DFT results

## Al1 Ba2 Sb1 Se5 (Cmc2_1, #36)
r²SCAN+rVV10 results
vibrational free energy (50 K): 23 meV/atom
vibrational free energy (100 K): 17 meV/atom
vibrational free energy (200 K): -9 meV/atom
vibrational free energy (298 K): -47 meV/atom
vibrational free energy (600 K): -205 meV/atom
vibrational free energy (1000 K): -475 meV/atom

## Nd2O2S (P-3m1), electrons
HSE06 results
Seebeck coefficient at 300 K (doping 1e+18 per cm³): -493 μV/K
Seebeck coefficient at 300 K (doping 1e+19 per cm³): -297 μV/K
Seebeck coefficient at 300 K (doping 1e+20 per cm³): -124 μV/K
Seebeck coefficient at 300 K (doping 1e+21 per cm³): -32 μV/K

## Ga1 N1 O2 Zn2 (Cmc2_1, #36)
r2SCAN results
largest shear thickness coupling k2: 6.4 %
largest clamped film e31f: 0.99 C/m²
largest harvesting figure: 10.1 GPa

## YMoN3 (P21/m), holes
r²SCAN + spin-orbit coupling results
Seebeck coefficient at 600 K (doping 1e+18 per cm³): 724 μV/K
Seebeck coefficient at 600 K (doping 1e+19 per cm³): 526 μV/K
Seebeck coefficient at 600 K (doping 1e+20 per cm³): 330 μV/K
Seebeck coefficient at 600 K (doping 1e+21 per cm³): 153 μV/K